## Ti substituting for Mo at the coincidence interface of tetragonal MoSi2(110) with Si-terminated 3C-SiC(111), most stable site, one solute atom per 0.71 nm², matched at 4:9 surface cells, rotated by 0.1°, SiC strained by -2% and -2.3%
r2SCAN results
remark: an idealized interface, with no sites tried inside the SiC
closest Ti-Si separation at the solute atom: 2.63 Å
closest Ti-C separation at the solute atom: 2.64 Å
closest Ti-Mo separation at the solute atom: 3.32 Å
q_Bader of the Ti solute: 1.27 e
Hirshfeld magnetic moment of the Ti solute: 0.00 μB
site volume of the Ti solute from Voronoi tessellation: 14.6 Å³

## Ti on the Co sublattice at the Σ3 (112)[1-10] symmetric tilt GB of CaF2-type CoSi2, most stable site, one solute atom per 1.04 nm²
r2SCAN results
closest Ti-Si separation at the solute atom: 2.43 Å
closest Ti-Co separation at the solute atom: 2.62 Å
q_Bader of the Ti solute: 1.28 e
site volume of the Ti solute from Voronoi tessellation: 14.5 Å³